Calculated properties

Ni₅Sb in Cmmm | PET-OMat-S (machine-learned potential) | frequency of the lowest Γ-point optical mode (negative values denote imaginary frequencies) 132.5 cm⁻¹
YSH in P-6m2, +1.6% biaxial strain in the (11-20) plane | r2SCAN | out-of-plane strain normal to (112̄0) -0.690 %
BaSrHgP₂ in Cmc2₁ | PBE0 | cell volume per atom 28 Å³/atom
TiAl₂ in Cmmm, biaxial ε∥ = -1%, (100) plane | PBEsol+DMFT | largest lasting magnetic moment of any d shell in the paramagnetic regime 0.135 μ_B | max. instantaneous d moment 1.650 μ_B | ratio of the quasiparticle effective mass to the band mass 1.156
LaAgGa₆ in P4/mmm | PBEsol | frequency of the lowest Γ-point optical mode (negative values denote imaginary frequencies) 39.88 cm⁻¹ | phonon resistivity ρph perpendicular to c at room temperature 17.55 μΩ cm | phonon-induced electrical resistivity in the c direction at room temperature 29.81 μΩ cm | total EPC strength λ 0.342 | mean free path of electrons at room temperature 11.77 nm
Mg₂Ni₄AsP₃ in Amm2 | r2SCAN (remark: doubtful: the cell and its end members may not have kept one structure) | mixing energy relative to MgNi₂P₂ and MgNi₂As₂ in the I4/mmm structure 5.237 meV/atom
Ga₄PSb₃ in R3m | r2SCAN | lattice parameter a 4.224 Å | unit-cell parameter c 41.38 Å | ρ 5.261 g/cm3 | average nearest-neighbour interatomic distance 2.540 Å
MnAgZnIn in P4mm | PBEsol (remark: doubtful: it relaxed to a cell whose proportions differ from the given one's by over 8%) | density of states within about 0.2 eV of the Fermi energy 0.520 states/eV per atom | mean magnitude of the group velocity on the Fermi surface 4.110 10⁵ m/s | near-EF spin polarization -16.29 % | maximum site-projected spin moment 3.005 μ_B
BaPt2Zn2 in I4/mmm | HSE06 | bulk modulus K 84 GPa
RuB2 in Pmmn, -0.5% biaxial strain in the (100) plane | HSE06 | frequency of the lowest Γ-point optical mode (negative values denote imaginary frequencies) 150.5 cm⁻¹
BaCaZnCd in F4̄3m | PET-OMat-S (machine-learned potential) | frequency of the lowest Γ-point optical mode (negative values denote imaginary frequencies) 63.71 cm⁻¹
NiCu₄ in I4/m, biaxial ε∥ = +2.4%, (001) plane | optPBE-vdW | density of states within about 0.2 eV of the Fermi energy 0.445 states/eV per atom | strain energy 4.532 meV/atom | mean in-plane normal stress in the tension-positive convention 2.425 GPa